With r2SCAN+SOC, we obtain for a Ba_Y center in rock-salt YP (space group #225) (1 in 16) (remark: doubtful: it includes the strain energy of another functional's geometry) a substitution energy of 3.0 eV.

With PET-OMat-S (machine-learned potential), we obtain for an Ag_Pt center in FePtNi6 (space group #123) (1 in 4) a substitution energy of 0.9 eV.

With DFT (r2SCAN), we obtain for C substituting for N in layered hexagonal AlN (space group P63/mmc) (1 in 24) a substitution energy of 4.6 eV.

Calculations on a Hg_Al center (4-fold site) in olivine-type MgAl2S4 (1 in 8) with DFT (r2SCAN) (remark: doubtful: it includes the strain energy of another functional's geometry) yield a substitution energy of 4.5 eV.

Calculations on P substituting for Ge (site 3 of 9) in SnGe3 (space group P3m1) (1 in 27) with WC (remark: doubtful: it includes the strain energy of another functional's geometry) yield a substitution energy of 0.6 eV.

Calculations on a Bi_Sn center in CdSnO3 (space group #155) (1 in 6) with DFT (PBE) (remark: doubtful: it includes the strain energy of another functional's geometry) yield a substitution energy of 2.1 eV.

Calculations on V substituting for W in hexagonal WSi2 (space group P6222) (1 in 9) with optB88-vdW (remark: doubtful: it includes the strain energy of another functional's geometry) yield a substitution energy of -0.9 eV.

Calculations on a Pb_As center (site 1 of 2) in Cu6As2P3Br3 (space group #146) (1 in 4) with DFT-LDA (remark: doubtful: it includes the strain energy of another functional's geometry) yield a substitution energy of 0.2 eV.

With PET-MAD-S 1.6 (machine-learned potential), we obtain for a P_S center in 1T-TiS2 (under +1.5% of biaxial strain in the (0001) plane, 1 in 18) (remark: doubtful: it includes the strain energy of another functional's geometry) a substitution energy of 2.3 eV.

With DFT-LDA, we obtain for a B_Si center (site 2 of 5) in CSi5 (space group #156) (1 in 20) (remark: doubtful: it includes the strain energy of another functional's geometry) a substitution energy of -0.7 eV.

With DFT (PBEsol), we obtain for As substituting for S (next to 1 Cd and 3 Zn) in Cd4Zn2S3Se3 (space group P3m1) (1 in 9) (remark: doubtful) a substitution energy of 2.0 eV.

Calculations on Li substituting for Cu in CuZnAl4 (space group I422) (1 in 4) with RPBE (remark: doubtful: it includes the strain energy of another functional's geometry) yield a substitution energy of 0.4 eV.

Calculations on a Si_C center in C (space group #227) (1 in 54) with DFT (r2SCAN) (remark: doubtful: it includes the strain energy of another functional's geometry) yield a substitution energy of 4.4 eV.

Calculations on a P_S center in a sheet of TiSTe (under +3% of biaxial strain in its plane, 1 in 12) with DFT (PBEsol) yield a substitution energy of 1.6 eV.

With DFT (PBE), we obtain for a Si_Ga center in a sheet of GaSe (1 in 18) a substitution energy of 1.7 eV.

With DFT (r2SCAN), we obtain for a Zr_Nb center in NbWMo (space group #156) (1 in 9) a substitution energy of 0.6 eV.

With MACE-MPA-0 (machine-learned potential), we obtain for a Fe_Ni center in Ni (space group #225) (1 in 27) a substitution energy of -0.3 eV.

With PET-OMat-S (machine-learned potential), we obtain for an As_Si center (site 4 of 5) in ordered Sn0.375Si0.625 (space group #160) (under +1.6% of biaxial strain in the (0001) plane, 1 in 20) a substitution energy of 0.2 eV.

With optB86b-vdW, we obtain for a Sn_Mo center in MoC (space group #194) (1 in 18) (remark: doubtful: it includes the strain energy of another functional's geometry) a substitution energy of 4.3 eV.

With DFT (r2SCAN), we obtain for N substituting for C in TaMoC2 (space group P-6m2) (1 in 24) a substitution energy of -2.0 eV.

With DFT (PBE), we obtain for a B_C center (next to 6 Ti) in Ti3NbAl2C2 (space group #156) (1 in 8) a substitution energy of 1.5 eV.

Calculations on Zn substituting for In in KInTe2 (space group I4/mcm) (1 in 8) with DFT (PBE) (remark: doubtful: it includes the strain energy of another functional's geometry) yield a substitution energy of 0.9 eV.

Calculations on a B_C center (site 4 of 5) in SiC (space group #156) (1 in 20) with SevenNet-l3i5 (machine-learned potential) yield a substitution energy of 1.7 eV.

With PET-OMat-S+D3(BJ) (machine-learned potential), we obtain for a Ba_Sr center in Sr (space group #225) (1 in 27) a substitution energy of 0.0 eV.